Calculated properties

At the HSE06 on r2SCAN geometries level, an In atom (bonded to 6 O at 2.12 to 2.38 Å) in a-InGaZnO (In:Ga:Zn = 5:1:3) (quenched structure 3, no defects) (remark: such values missed their lab check, which had only other elements; a learned potential made the glass) shows a ¹¹⁵In C_Q of -183 MHz.
According to transition-state theory on ωB97M-V//r2SCAN+rVV10, the reaction OH* + aniline → NHPh* + H2O on hydroxylated m-ZrO<sub>2</sub>(-111) surface (4.5 bridging OH/nm²) (at a gas pressure of 10 Pa, in a 1.33 nm² simulation cell) (remark: r2SCAN+rVV10 missed its lab check on sticking probabilities) has a log10 of the reverse rate constant in s⁻¹ at 250 °C of 12.8 and a log10 of the probability of reaction per gas-surface collision at 250 °C of -0.9.
According to r2SCAN meta-GGA, the Σ11 (77-1)/(-5-57)[1-10] asymmetric tilt grain boundary in fcc Cu (remark: this method missed its lab check; a lower structure may exist; may depend on the cell's size) has an E<sub>GB</sub> of 0.737 J m-2 and a ΔV/A of 0.22 Å.
According to r2SCAN+rVV10//rev-vdW-DF2, the reaction TiCpCl* → Ti(Cp)* + Cl* on Si-terminated C54-TiSi2(111) (remark: this method puts whole depositions too far uphill) has a ΔE of reaction with adsorbates at infinite separation of -0.14 eV.
According to ωB97M-V//ωB97X-D3(BJ), the gas-phase dissociative electron attachment e⁻ + dmbd → CH3C(CH2)C(CH2)2 + H⁻ (parent molecule: 2,3-dimethyl-1,3-butadiene) (remark: not checked against measurements) has a thermodynamic threshold energy at 0 K of 3.06 eV.
According to r2SCAN meta-GGA, an O atom (bonded to 1 Ga and 3 Zn; 2.98 Å from the defect) at an O vacancy (charge 0; the missing O was bonded to 2 Ga and 1 Zn; nearest metals Ga at 1.4 Å, Ga at 1.6 Å, Zn at 1.7 Å, Zn at 3.3 Å and Zn at 3.4 Å) in amorphous Ga-Zn oxide (Ga:Zn = 1:5) (remark: not checked against measurements; a learned potential made the glass; with the core hole its sign may differ) has an O 1s XPS binding energy shift (initial-state approximation) referenced to the mean of all O sites in the defect-free film of 0.13 eV and an O 1s binding energy shift without final-state effects, relative to the same atom in the absence of the defect of -0.11 eV.
At the transition-state theory on r2SCAN+rVV10 level, the reaction O-[C5H13O2Si]* + MoO2Cl2 → O-MoO2Cl* + [C5H13O2Si]Cl at a full inhibitor layer of trimethoxy(propyl)silane (bound by Si(nPr)(OMe)3 + H* → SiC5H13O2* + CH4O; 1.8 per nm²) on TiN(111) ending in a complete oxygen layer at the would-be nitrogen sites, with every third O atom bonded to H (at a gas pressure of 10 Pa, in a 1.62 nm² simulation cell) (remark: not checked against measurements; a surface atom is drawn up, over an unknown barrier; from a constrained structure, not a true saddle; other bonds change too; the adsorbed precursor is ionized, so this holds only at about one per cell; with estimated vibrations) shows a log10(ν / s⁻¹) of the reaction out of the adsorbed state at 400 °C of 12.0 and a base-10 logarithm of the unimolecular rate constant from the adsorbed state in s⁻¹ at 400 °C of 5.3.
According to r2SCAN on r2SCAN+rVV10 geometries, an N atom (bonded to 2 C and Zr; accepting an H bond from O) of intact adsorbed ZrCp(NMe2)3 on amorphous InGaZnO4 with 6.9 OH per nm² (coverage 0.86 per nm²) (remark: one small patch, and a learned potential made the glass; the surface is metastable, as it has a lower form; at best metastable, as a reacted form is lower) has a Bader charge on N in the ground state of -1.28 e, a Bader atomic charge q(N) in the core-hole final state, hole charge counted of -1.21 e and a ΔN<sub>Bader</sub> of the adsorbate (core-hole state minus ground state, overestimates charge transfer) of 0.16.
According to r2SCAN+rVV10, an isolated slab with 6 metal-atom layers built from bulk P42/nmc HfO<sub>2</sub> in the (101) orientation (bare slab with 1 Ca replacing Hf in the second cation layer and 1 oxygen vacancy per 45 Å² in-plane cell, indices in the 3.6 × 3.6 × 5.2 Å basis) (remark: this method missed its lab check; the doped film is only metastable; the doped film is only metastable with the dopants in the middle) has a segregation energy from the film's middle (negative if favorable) of -0.821 eV per Ca.
At the r2SCAN meta-GGA level, interstitial Na atom at a coherent twin interface on the (111) plane of boron monoarsenide (BAs) in F-43m, #216 (rotational twin, charge state +1) (remark: not checked against measurements) shows a minimum segregation energy over sites in the planar fault, for the side of the polar fault on which the defect has the lower energy, negative if bound to the fault of -0.699 eV.
At the DD-PBE0 level, O-site N in amorphous In-Zn mixed oxide ([In]:[Zn] = 5:1) (O site originally coordinated by three In at 2.04, 2.07 and 2.11 Å, Fermi level at the CBM, relative to ½N<sub>2</sub> and ½O<sub>2</sub>) (remark: a learned potential made the glass; not checked against measurements, and a related check on crystals missed; one site in one model) shows a defect formation energy E^f[X^q] for q = +1 of 4.91 eV and a defect formation energy E^f[X^q] for q = -1 of 4.57 eV.
According to HSE06 hybrid DFT, a carbon-for-oxygen substitution complexed with a magnesium-for-silicon substitution in quartz (silicon(IV) oxide) in P3<sub>2</sub>21, #154 (charge 0, spin 1, about C1 symmetry, nucleus: Mg with 4 O at 1.84 to 2.21 Å, part of the defect, 2.84 Å from the atom with the most spin) (remark: the ground state is unsure; the isotropic part lacks core polarization) has a magnesium-25 hyperfine interaction along the principal axis of weakest coupling of -1.10 MHz, a ²⁵Mg A-tensor eigenvalue ranked second by absolute value of -1.25 MHz and a magnesium-25 hyperfine interaction along the principal axis of strongest coupling of -1.81 MHz.
According to LAK on r2SCAN geometries, a Zn atom (bonded to 4 O; 3.65 Å from the defect) at an O vacancy (charge 0; the missing O was bonded to 1 Ga and 2 Zn; nearest metals Zn at 1.5 Å, Ga at 1.6 Å, Zn at 1.8 Å, Zn at 3.4 Å and In at 3.6 Å) in a-InGaZnO (In:Ga:Zn = 1:1:4) (remark: such values missed their lab check; a learned potential made the glass) has a nuclear quadrupole coupling constant C_Q of ⁶⁷Zn of 9.6 MHz.
At the transition-state theory on r2SCAN+rVV10 level, the reaction Hf(NMe2)4 → Hf(NMe2)3* + NMe2* (Hf(NMe2)4 = tetrakis(dimethylamido)hafnium) at a full inhibitor layer of N,N-dimethylaniline (bound by PhNMe2 → C8H10N* + ½ H2; 1.9 per nm²) on clean ruthenium (0001) surface (at a gas pressure of 10 Pa, in a 1.57 nm² simulation cell) (remark: not checked against measurements; from a constrained structure, not a true saddle; the inhibitors move aside, over an unknown barrier; the product can fall back, so it assumes a further step that takes 1 s; with estimated vibrations) shows a log10 of the site-normalised net rate (s⁻¹) at 150 °C, parallel reactions not considered of -19.4, a log10 of the site-normalised net rate (s⁻¹) at 250 °C, parallel reactions not considered of -19.0 and a log10 of the site-normalised net rate (s⁻¹) at 350 °C, parallel reactions not considered of -19.1.
According to B2GP-PLYP-D3(BJ)//ωB97X-D3(BJ), the F⁻ + HCOF⁺ ion-pair channel of gas-phase CHF<sub>2</sub>O under electron impact (parent molecule: difluoromethoxy radical) (remark: not checked against measurements) has a thermodynamic threshold energy at 0 K of 9.95 eV.
According to transition-state theory on rev-vdW-DF2//r2SCAN+rVV10, the reaction SiMe2(C2H4CF3)(NMe2) → SiMe2(C2H4CF3)* + NMe2* (SiMe2(C2H4CF3)(NMe2) = (dimethylamino)dimethyl(3,3,3-trifluoropropyl)silane) on clean tungsten (110) surface (at a gas pressure of 10 Pa, in a 1.13 nm² simulation cell) (remark: this method missed its lab check on sticking probabilities; a lower path may exist; crowded by its periodic images; the product can fall back, so it assumes a further step that takes 1 s; with estimated vibrations) has a log10 of the site-normalised net rate (s⁻¹) at 150 °C, parallel reactions not considered of 3.0, a log10 of the site-normalised net rate (s⁻¹) at 250 °C, parallel reactions not considered of 1.6, a log10 of the site-normalised net rate (s⁻¹) at 350 °C, parallel reactions not considered of 0.3 and a log10 of the site-normalised net rate (s⁻¹) at 450 °C, parallel reactions not considered of -2.0.